Crystal; Space group; System; experiment; Functional; Remark; Surface energy [J/m²]
NbVAsP; Imm2; (100) surface, 5.0 Å film; -; SevenNet-0 (machine-learned potential); -; 1.67
Al3GaP4; Cm, No. 8; (010)-oriented surface, 9.6 Å slab; -; PBE; doubtful: it includes the strain energy of another functional's geometry; 0.77
NaYF4; R-3m, No. 166; (11-20)-oriented surface, 7.7 Å slab; -; vdW-DF; -; 0.59
SnGeN2; Ima2; (010) surface, 7.8 Å film; -; PBE; -; 0.96
Ca2Cl3Br; P-6m2, No. 187; (11-20)-oriented surface, 7.1 Å slab; -; PBE+D3(BJ); doubtful: it includes the strain energy of another functional's geometry; 0.23
CoNiCu; I4mm, No. 107; (100)-oriented surface, 6.2 Å slab; -; r2SCAN; doubtful: it includes the strain energy of another functional's geometry; 2.31
Zr; Fm-3m, No. 225; (001)-oriented surface, 6.8 Å slab; Zr (α (hcp), P63/mmc): mean surface energy = 1.9 J/m²; LDA; doubtful: it includes the strain energy of another functional's geometry; 1.63
GaAl4As5; Imm2, No. 44; (100)-oriented surface, 8.0 Å slab; -; MACE-MPA-0 (machine-learned potential); -; 0.63
Ga2Al3As3Sb2; R3m, No. 160; (11-20)-oriented surface, 8.3 Å slab; -; revPBE+D3(BJ); doubtful: it includes the strain energy of another functional's geometry; 0.84
NaLiSiH6; F-43m, No. 216; (110)-oriented surface, 7.5 Å slab; -; LDA; doubtful: it includes the strain energy of another functional's geometry; 0.48
B1 LiCl; -; (001)-oriented surface, 10.2 Å slab; -; LAK; doubtful: it includes the strain energy of another functional's geometry; 0.22
In2Al3P5; Imm2, No. 44; (100)-oriented surface, 8.0 Å slab; -; PBE; doubtful: it includes the strain energy of another functional's geometry; 0.75
B2 NiMn; -; (110)-oriented surface, 6.1 Å slab; -; PBE; doubtful: it includes the strain energy of another functional's geometry; 1.75
TaRuCoAl; P4mm, No. 99; (110)-oriented surface, 8.8 Å slab; -; PBE; -; 1.90
GeSiO4; I4_1md, No. 109; (110)-oriented surface, 4.3 Å slab; -; r2SCAN+rVV10; -; 1.39
rutile SnO2; -; (100)-oriented surface, 12.1 Å slab; -; rigid-ion Morse (force field); -; 2.20